H-terminated Si(110) except at the reaction site, reaction SiH3CH3(g) → SiH3* + CH3* (dissociative adsorption) at two bonded surface atoms (bare Si and bare Si), cell cross-section 1.25 nm² parallel to the surface by transition-state theory on HSE06-D3(BJ)//r2SCAN+rVV10 (remark: r2SCAN+rVV10 missed its lab check on barriers) => log₁₀ of the first-order rate constant for reaction from the adsorbed state, in s⁻¹, at 800 °C 6.3, log₁₀ of the first-order rate constant for reaction from the adsorbed state, in s⁻¹, at 1000 °C 7.2